Calculations on a Zn atom (bonded to 4 O at 1.86 to 2.05 Å) in amorphous oxide with a metal composition of In:Ga:Zn = 3:1:2 (undefected host, quenched structure no. 5) with r2SCAN meta-GGA (remark: such values missed their lab check; a learned potential made the glass) yield a C_Q(⁶⁷Zn) of -26.1 MHz and a η<sub>Q</sub> of 0.48. Calculations on a Ga atom (bonded to 5 O at 1.88 to 2.01 Å) (the 2nd highest in coupling of 3 such) in am-Ga<sub>2</sub>O<sub>3</sub> (undefected host, quenched structure no. 3) with LAK on r²SCAN geometries (remark: such values missed their lab check; a learned potential made the glass) yield a C_Q (e²qQ/h) of ⁷¹Ga of 15.9 MHz. With B2GP-PLYP-D3(BJ)//ωB97X-D3(BJ), we obtain for the reaction BCl<sub>2</sub>Br(g) → BCl<sub>2</sub>(g) + Br(g) (remark: not checked against measurements) a dissociation energy at 0 K of 4.22 eV. Calculations on electron-impact ion-pair formation from gas-phase NH<sub>2</sub>Cl giving NHCl⁺ and H⁻ with CCSD(T)//ωB97X-D3(BJ) (remark: not checked against measurements; a ground state's spin is unsure) yield a thermochemical threshold at 0 K of 13.67 eV. With collision-limit rate theory on CCSD(T)//ωB97X-D3(BJ), we obtain for the gas-phase ligand exchange Al(CH3CH(CH3)O)(CH3)2 + Zn(C2H5)2 → Al(CH3CH(CH3)O)(C2H5)(CH3) + Zn(C2H5)(CH3) (remark: not checked against measurements; no saddle was found, and the real rate may be far lower) a log10 of an upper bound on the high-pressure-limit rate coefficient in cm³ molecule⁻¹ s⁻¹ at 100 °C of -9.9, a log10 of an upper bound on the high-pressure-limit rate coefficient in cm³ molecule⁻¹ s⁻¹ at 200 °C of -9.8, a log10 of an upper bound on the high-pressure-limit rate coefficient in cm³ molecule⁻¹ s⁻¹ at 300 °C of -9.8 and a log10 of an upper bound on the high-pressure-limit rate coefficient in cm³ molecule⁻¹ s⁻¹ at 400 °C of -9.8. Calculations on In_4 on the (101) surface of α-cristobalite SiO<sub>2</sub> bearing 4.9 F atoms per nm² (before reaction with the surface) with HSE06+D3(BJ)//r²SCAN+rVV10 (remark: the same calculation in r2SCAN+rVV10 missed its lab check) yield an energy of the heaped or upright form less the flat-lying form of 0.16 eV. With r2SCAN meta-GGA, we obtain for Sb substituting for Si at the metastable form of the coincidence interface of Si-terminated NiSi2(111) with O-terminated α-quartz SiO2(0001) (substituting for Si 2.0 Å from the interface plane, one solute atom per 0.88 nm², matched at 7:4 surface cells, rotated by 19.1°, SiO2 strained by 2.4% and 2.4%) (remark: not checked against measurements; an idealized interface, with no sites tried inside the SiO2; the partner has distorted; the clean interface may be only metastable) an E<sub>seg</sub> vs. substitutional solute in bulk NiSi<sub>2</sub> (E<sub>seg</sub> < 0: segregation favored) of -1.26 eV. Calculations on B migration toward the Al-terminated (100) face of RuAl from below (1.4 × 10¹⁴ B atoms/cm², migration from the most favorable site 2.15–4.3 Å deep to the most favorable one no deeper than 2.15 Å) with r²SCAN+rVV10 on rescaled rev-vdW-DF2 geometries (remark: not checked against measurements) yield an overall activation energy (no ZPE) of 1.20 eV. Calculations on wurtzite GaN with Sc on 33.3% of the cation sites, with the dopants filling adjacent basal planes in turn (stress-free, Ga32Sc16N48 cell, uniform polarization reversal through the layered hexagonal structure) with DFT-LDA (remark: the same calculation in r2SCAN+rVV10 missed its lab check; real films switch at far lower fields) yield an ideal coercive field from the steepest point of the switching energy profile, forward of 26.4 MV/cm and an intrinsic E<sub>c</sub> from the steepest slope of the path (backward) of 23.6 MV/cm. Calculations on an O atom (bonded to 3 In and 1 Ga; 2.89 Å from the defect) at an O vacancy holding one H (charge +1; as H on metal; the missing O was bonded to 1 In and 2 Ga; nearest metals Ga at 2.1 Å, Ga at 2.5 Å, In at 3.1 Å, Ga at 3.2 Å and Ga at 3.6 Å) in amorphous In-Ga oxide (In:Ga = 2:1) with HSE06 on r²SCAN geometries (remark: such values missed their lab check; a learned potential made the glass) yield an electric quadrupole coupling constant C_Q of the O-17 nucleus of 3.49 MHz. Calculations on the gas-phase dissociative electron attachment e⁻ + Hf(OMe)3 → Hf(OMe)2⁻ + OCH3 with PBE0-D3(BJ)//ωB97X-D3(BJ) (remark: not checked against measurements) yield a thermochemical threshold at 0 K of 4.58 eV. With r²SCAN-D4/SMD//B3LYP-D4 with no outer waters, we obtain for the aqueous conversion of [Cu(C6H4O2)(OH)(H2O)]⁻ (square planar, doublet, ligand bound by 2 phenolic O) to [Cu(C6H4O2)(OH)]⁻ (T-shaped, doublet, ligand bound by 2 phenolic O) (balanced by liquid water; ligand, in any protonation state: catecholate) (remark: not checked against measurements) a standard Gibbs energy change at 25 °C of 29.4 kJ mol⁻¹.